When Sc4HfN4 in R-3m is calculated with GGA-PBEsol, the a is 3.179 Å, the lattice parameter c is 39.06 Å, the D_calc is 6.037 g/cm3, the avg. NN distance rNN is 2.203 Å and the minimum atomic pair distance r_min is 2.157 Å.